formula; symmetry; system; method; remark; result
cubic diamond (C); -; Cd_C, charge 0, spin 1, about C3v symmetry, nucleus: C with 3 C at 1.48 to 1.50 Å and 1 Cd at 1.92 Å, with the most spin, mean of 3 alike; hybrid DFT (HSE06); -; "isotropic ¹³C hyperfine coupling a 28.1 MHz; axial ¹³C hyperfine coupling b (A∥ = a + 2b) 24.3 MHz; net spin on the atom (in its Voronoi cell) 0.394 electrons; net s spin on the atom (in its PAW sphere) 0.016 electrons; net p spin on the atom (in its PAW sphere) 0.265 electrons"
4H-SiC; P63mc; As on Si's site next to Si on C's site, 4H polytype, charge 0, spin 1/2, on the hexagonal site of C and the quasi-cubic site of Si, about Cs symmetry, nucleus: C with 3 Si at 1.87 Å and 1 As at 1.98 Å, 1.98 Å from the atom with the most spin; DD-PBE0 on HSE06 geometries; this charge is never the stable one; "isotropic ¹³C hyperfine coupling a 91.3 MHz; axial ¹³C hyperfine coupling b (A∥ = a + 2b) 9.57 MHz; net spin on the atom (in its Voronoi cell) 0.115 electrons"